r²SCAN+rVV10 shifted to the HSE06 gap gives Pb<sub>6</sub>LaO<sub>7</sub>Cl [C2/m] a static refractive index n(0) of 2.29, a high-frequency relative permittivity of 5.26, a refractive index at 589 nm of 2.42, a static electronic birefringence of 0.056, a refractive-index anisotropy at 589 nm of 0.073 and a V-number of 13.
r2SCAN gives Ru<sub>5</sub>Al<sub>6</sub> [Immm] a reflectance (λ = 450 nm) of 42 %, a reflectance (λ = 550 nm) of 54 %, a reflectance (λ = 633 nm) of 56 % and a reflectance (λ = 650 nm) of 56 %.
r²SCAN with spin–orbit coupling gives WTe<sub>3</sub>O<sub>12</sub> [P2] a spin splitting ΔE<sub>VB</sub> of 0.00 meV, a spin-orbit-induced spin splitting in the conduction band of 0.00 meV and a conduction-band spin-splitting constant α of 0.09 eV Å.
r2SCAN gives Ca12Ag6In [Im-3] an electric field gradient V<sub>zz</sub> at In of 0.00 ×10²¹ V/m².
r²SCAN+U predicts that ZrGeMoO<sub>6</sub> [P4<sub>2</sub>nm] has a nearest-neighbour Ge–O distance of 1.90 Å, a nearest-neighbour Mo–O distance of 2.02 Å and a nearest-neighbour Zr–O distance of 2.07 Å.
r2SCAN predicts that Y<sub>5</sub>Cu<sub>2</sub>Au [I4/mcm] has a DOS at the Fermi level (SOC included) of 1.03 per eV per atom.
r²SCAN+rVV10 predicts that Fr<sub>2</sub>AsCl<sub>5</sub> [I4mm] has a hole effective mass in the ab plane of 2.0 m_e.
r2SCAN gives ScPdIn<sub>5</sub> [P4/mmm] an ε<sub>2</sub> at 0.5 eV excluding the intraband (Drude) term of 42, an ε<sub>2</sub> at 0.75 eV excluding the intraband (Drude) term of 31, an ε<sub>2</sub> at 1 eV excluding the intraband (Drude) term of 32, an ε<sub>2</sub> at 1.25 eV excluding the intraband (Drude) term of 32, an ε<sub>2</sub> at 1.5 eV excluding the intraband (Drude) term of 35 and an ε<sub>2</sub> at 2 eV excluding the intraband (Drude) term of 29.